First-principles data

| compound | space group | functional | remark | mixing enthalpy with respect to Cmcm LaGa and Cmcm LaAl [meV per atom] |
|---|---|---|---|---|
| La4Al3Ga | Cm, monoclinic | r2SCAN | doubtful: the cell and its end members may not have kept one structure | -1.282 |